| compound | case | method | remark | result |
|---|---|---|---|---|
| dissociative electron attachment to gas-phase LaHCl2 yielding LaCl2⁻ + H | - | CCSD(T)//ωB97X-D3(BJ) | not checked against measurements | 0 K thermochemical threshold energy 1.45 eV |
| Ga/Nb-codoped ZrO2 in the antipolar Pbca phase, 12.5 cation% Ga and 12.5 cation% Nb | stress-free, Zr24Ga4Nb4O64 SQS supercell, one configuration | r2SCAN+rVV10 | not checked against measurements | minimum pseudocubic lattice parameter 4.977 Å; intermediate pseudocubic lattice constant 5.043 Å; maximum pseudocubic lattice parameter 5.201 Å |